Calculated properties

According to harmonic transition-state theory on r2SCAN+rVV10//rev-vdW-DF2, the surface reaction Mo(N(CH₃)₂)_ads → Mo_ads + N(CH₃)₂_ads on Mo(110) (remark: the same calculation in rev-vdW-DF2 missed its lab check on barriers) has a 200 °C forward rate constant, log10(k/s⁻¹) of 8.1, a 300 °C forward rate constant, log10(k/s⁻¹) of 9.0, a 400 °C forward rate constant, log10(k/s⁻¹) of 9.5 and a log10 of the reverse rate constant in s⁻¹ at 300 °C, per site at unit coverages of 7.3.
According to harmonic transition-state theory on rev-vdW-DF2, the conversion of adsorbed RuF₅ and adsorbed boron into adsorbed RuF₄ and adsorbed BF on Ru(0001) (remark: this method missed its lab check on barriers; further bonds break past the saddle) has a log10 of the site-normalized forward rate constant in s⁻¹ at unit coverages, 200 °C of 5.7, a log10 of the site-normalized forward rate constant in s⁻¹ at unit coverages, 300 °C of 6.9, a log10 of the site-normalized forward rate constant in s⁻¹ at unit coverages, 400 °C of 7.8 and a log10 of the reverse rate constant in s⁻¹ at 300 °C, per site at unit coverages of -8.8.
According to harmonic transition-state theory on RPBE//rev-vdW-DF2, the reaction Al(CH3)* + H* → Al* + CH4* on Rh(111) has a log10 of the site-normalized forward rate constant in s⁻¹ at unit coverages, 200 °C of -5.6, a log10 of the site-normalized forward rate constant in s⁻¹ at unit coverages, 300 °C of -2.4, a log10 of the site-normalized forward rate constant in s⁻¹ at unit coverages, 400 °C of -0.2 and a log10 of the reverse rate constant in s⁻¹ at 300 °C, per site at unit coverages of 2.3.
According to harmonic transition-state theory on optB88-vdW//rev-vdW-DF2, the reaction CH3N(CH2)NH2* → CH2N(CH2)NH2* + H* on Ir(111) (remark: the same calculation in rev-vdW-DF2 missed its lab check on barriers) has a 200 °C forward rate constant, log10(k/s⁻¹) of 5.9, a 300 °C forward rate constant, log10(k/s⁻¹) of 7.2, a 400 °C forward rate constant, log10(k/s⁻¹) of 8.1 and a log10 of the reverse rate constant in s⁻¹ at 300 °C, per site at unit coverages of 4.5.